RPBE//r²SCAN+rVV10 gives the etch step (*Si)2(*SiF)Si• + PF5(g) → (*Si)2(*SiF)SiF + PF4(g) (the dangling bond taking F from PF5) on Si(100)(2×1)-F, one F atop each dimer atom (1.18 nm² cell) (remark: not checked against measurements; its electronic state is in doubt) an energy change from the separated reactants to the products as adsorbed, desorption not included of 1.11 eV. r²SCAN+rVV10 gives a shorted capacitor of polar (Pca21) Hf0.5Zr0.5O2 (111) between Pt(111) electrodes (6 cation planes thick, ordered alloy, fcc Pt strained to fit the film, abrupt single-domain model, polarization counted from cubic fluorite, at the interface that the polarization points toward) (remark: not checked against measurements; an electrode reconstructed) a distance between the film's outermost cation plane and the first electrode plane of 2.77 Å, a corrugation of the electrode plane nearest the film of 0.31 Å, an area-normalized Bader charge of the adjacent half-electrode of -1.69 e/nm², a Bader atomic charge averaged over the film's outermost O atoms of -1.23 e and a Δz<sub>max</sub> of the film's O beyond its outermost cations of 0.82 Å. r²SCAN+rVV10 gives AlMe3 adsorbed on bare CoSi2(111), ending in a Si-Co-Si trilayer (coverage 0.91 per nm², intact) (remark: at best metastable, as a reacted form is lower in r2SCAN+rVV10) a slab deformation energy of 0.69 eV, a molecular deformation energy on adsorption of 1.83 eV, a ΔE<sub>int</sub> of the deformed adsorbate and slab of -3.34 eV and a nonlocal vdW term of the adsorption energy of -0.43 eV. LDA on r²SCAN geometries predicts that the anti-phase boundary on the (110) plane in CuPd (space group Pm-3m) (with a shift of 1/2[1-11], after sliding sideways from the ideal structure) (remark: the same calculation in r2SCAN missed its lab check) has a fault energy per unit area of 146 mJ/m².